1. elementary step SiHOC(CH₃)(CHC(CH₃)(O))(ads) → acac(ads) + SiH(ads) on the Ru(10-15) surface, acac: acetylacetonate: rev-vdW-DF2 (remark: this method missed its lab check; a bond is so stretched that an adsorbate may be little more than its pieces; the saddle has no imaginary mode on a rigid slab; a lower path, on which other bonds change too, may exist; the barrier may be far too high, as the path may not begin at the reactant's lowest pose; the saddle is mainly another motion than the bond's breaking) activation energy (Ea) relative to the adsorbed reactant state 1.28 eV